Formula; Symmetry; Theory; Result
Ca2Pd2Cu4P5; I4/mmm; r2SCAN meta-GGA; states at the Fermi level 0.26 per eV per atom
CuBiO2; C2/m; r²SCAN + SOC; "valence spin splitting 0.00 meV; valence spin splitting coefficient α 0.00 eV Å; conduction spin splitting 0.00 meV; conduction spin splitting coefficient α 0.00 eV Å"